Simulation summary

| crystal | method | remark | separation energy [J/m2] |
|---|---|---|---|
| the Σ3 (110) twist grain boundary in bcc Ta | r²SCAN | not checked against measurements | 4.85 |
| Σ17 (334)[11̄0] symmetric tilt grain boundary in CsCl-type IrAl | RPBE | not checked against measurements | 2.86 |
| asymmetric Σ3 (775̄)/(1̄ 1̄ 11) tilt boundary about [11̄0] in face-centred cubic copper | GGA-PBEsol | not checked against measurements; may depend on the cell's size | 2.99 |
| the Σ19 (116)[1-10] symmetric tilt grain boundary in fcc Ir | GGA-PBEsol | not checked against measurements; the cut leaves faces that lie above the crystal's plain ones; may depend on the cell's size | 5.48 |